First-principles data

| formula | symmetry | case | theory | remark | result |
|---|---|---|---|---|---|
| LiNaPb2Br5Cl | P1 | - | PET-OMat-S+D3(BJ) (machine-learned potential) | - | K$_{0}$ 21 GPa |
| Au$_{6}$Rb$_{4}$Cs$_{2}$SbAs$_{3}$ | #6 | - | PET-MAD-S 1.6 (machine-learned potential) | - | polycrystalline shear modulus in the Voigt-Reuss-Hill approximation 7.71 GPa; Hill-averaged Young's modulus 20.56 GPa; highest Γ-point phonon frequency of the simulation cell 212.3 cm⁻¹; ΔH$_{mix}$ relative to CsRb$_{2}$Au$_{3}$Sb$_{2}$ (R$\bar{3}$m) and CsRb$_{2}$Au$_{3}$As$_{2}$ (R$\bar{3}$m) 0.503 meV atom⁻¹; Poisson's ratio (Voigt–Reuss–Hill average) 0.334; aggregate compressional wave velocity V$_{P}$ 2.116 km s⁻¹ |
| AgBO2 | I-42d | (110) surface, 8.2 Å film | r²SCAN | - | valence band maximum below the vacuum level 5.86 eV |
| BiPtS(0 0 1) slab | #198 | 12.6 Å thick film | PBEsol | - | surface formation energy 0.49 J/m^2 |
| rhombohedral double perovskite TaBiBa$_{2}$O$_{6}$ | - | Na atom occupying a Ba lattice site, 1 in every 6 substituted | r²SCAN | - | substitution energy 4.05 eV |
| In$_{7}$HfPt$_{12}$ | #187 | near configuration | r²SCAN | - | density of states within about 0.4 eV of the Fermi energy 0.242 states/eV per atom |
| ZnCdMg$_{2}$Te$_{4}$(11$\bar{2}$0) slab | #160 | 9.0 Å thick film | HSE06 | - | ⟨d$_{NN}$⟩ 2.707 Å; z$_{max}$ − z$_{min}$ of the slab's atomic positions 7.493 Å; shortest interatomic distance d$_{min}$ 2.596 Å |
| Sn$_{2}$Si$_{5}$ | #1 | - | HSEsol+SOC | - | density of states within about 0.4 eV of the Fermi energy 0.051 states/eV per atom |
| Ru3Pt4NiAl4 | Cm | Cu substituting for Pt (next to 3 Al and 5 Ru), 1 in 12 | PBEsol | - | density of states within about 0.4 eV of the Fermi energy 0.748 states/eV per atom |
| InHf$_{4}$MgN$_{2}$ | #187 | neutral vacant N site, periodic cell with 32 atoms | PBEsol | - | density of states within about 0.4 eV of the Fermi energy 0.527 states/eV per atom |
| Hf2TaIr | P4/mmm | Ni substituting for Ir, 1 in 8 | MS-B86bl | doubtful: it includes the strain energy of another functional's geometry | substitution energy 0.94 eV |
| CsCl-type CoSi | - | Zn atom occupying a Co lattice site, 12.5% Zn-doped | PBEsol+DMFT | - | largest screened d-shell local moment in the paramagnetic phase 0.228 Bohr magnetons; maximum instantaneous local moment of a d shell 1.315 Bohr magnetons |